Calculated properties

In2Pd3Sr [#191] by DFT-r2SCAN → mean Bader atomic volume of strontium 20.0 Å^3, mean Bader atomic volume of palladium 22.7 Å^3, mean Bader atomic volume of indium 19.4 Å^3
In2Ba7SbN2 [#65] by r²SCAN+rVV10 → mean Bader atomic volume of barium 29.6 Å^3, mean Bader atomic volume of indium 48.2 Å^3, mean Bader atomic volume of antimony 58.5 Å^3, mean Bader atomic volume of nitrogen 19.2 Å^3
Ba5Al3F19 [I4/m] by DFT-r2SCAN → mean Bader atomic volume of barium 23.5 Å^3, mean Bader atomic volume of aluminum 3.0 Å^3, mean Bader atomic volume of fluorine 14.2 Å^3
SnPtSe [#198] by DFT-r2SCAN → mean Bader atomic volume of platinum 21.9 Å^3, mean Bader atomic volume of tin 19.0 Å^3, mean Bader atomic volume of selenium 22.2 Å^3
Ca2Ir2Sn3 [C2/m] by DFT-r2SCAN → mean Bader atomic volume of calcium 14.2 Å^3, mean Bader atomic volume of iridium 27.9 Å^3, mean Bader atomic volume of tin 24.2 Å^3
Nb3SiP6O24 [#146] by DFT-r2SCAN → mean Bader atomic volume of niobium 9.3 Å^3, mean Bader atomic volume of silicon 2.5 Å^3, mean Bader atomic volume of phosphorus 2.7 Å^3, mean Bader atomic volume of oxygen 16.1 Å^3
SnMnLaBaO6 [#8] by r²SCAN+U → mean Bader atomic volume of barium 20.7 Å^3, mean Bader atomic volume of lanthanum 18.6 Å^3, mean Bader atomic volume of manganese 7.9 Å^3, mean Bader atomic volume of tin 9.6 Å^3, mean Bader atomic volume of oxygen 12.7 Å^3
Hf3Ti3CoAs2 [P-62m] by DFT-r2SCAN → mean Bader atomic volume of hafnium 16.5 Å^3, mean Bader atomic volume of titanium 11.9 Å^3, mean Bader atomic volume of cobalt 20.5 Å^3, mean Bader atomic volume of arsenic 23.4 Å^3
Zn6RhMg2 [#136] by DFT-r2SCAN → mean Bader atomic volume of magnesium 5.5 Å^3, mean Bader atomic volume of rhodium 22.0 Å^3, mean Bader atomic volume of zinc 16.6 Å^3
Au3GeP7 [#11] by DFT-r2SCAN → mean Bader atomic volume of gold 21.9 Å^3, mean Bader atomic volume of germanium 15.6 Å^3, mean Bader atomic volume of phosphorus 17.7 Å^3
Sn4AuBa [#63] by DFT-r2SCAN → mean Bader atomic volume of barium 27.7 Å^3, mean Bader atomic volume of gold 26.0 Å^3, mean Bader atomic volume of tin 29.9 Å^3
Bi12YO20 [#197] by DFT-r2SCAN → mean Bader atomic volume of yttrium 13.1 Å^3, mean Bader atomic volume of bismuth 19.5 Å^3, mean Bader atomic volume of oxygen 14.2 Å^3
TiK2Sb2Se6 [#12] by r²SCAN+rVV10 → mean Bader atomic volume of potassium 22.2 Å^3, mean Bader atomic volume of titanium 10.1 Å^3, mean Bader atomic volume of antimony 21.5 Å^3, mean Bader atomic volume of selenium 35.4 Å^3
Pu2K4Br9 [#165] by r²SCAN+U → mean Bader atomic volume of potassium 22.6 Å^3, mean Bader atomic volume of plutonium 23.9 Å^3, mean Bader atomic volume of bromine 45.6 Å^3
C13H12Br2N2Zn [P-1] by r²SCAN+rVV10 → mean Bader atomic volume of nitrogen 13.7 Å^3, mean Bader atomic volume of hydrogen 6.5 Å^3, mean Bader atomic volume of zinc 12.8 Å^3, mean Bader atomic volume of carbon 10.3 Å^3, mean Bader atomic volume of bromine 41.3 Å^3
VCu2Rb3Cl9 [#164] by r²SCAN+U+rVV10 → mean Bader atomic volume of rubidium 25.6 Å^3, mean Bader atomic volume of copper 11.1 Å^3, mean Bader atomic volume of vanadium 9.4 Å^3, mean Bader atomic volume of chlorine 26.9 Å^3